Simulation summary

[PBE+D3(BJ)] TiTe2, two-dimensional (2D) nanosheet, bilayer, 0° twist, Te over deeper-lying Te: work function = 4.82 eV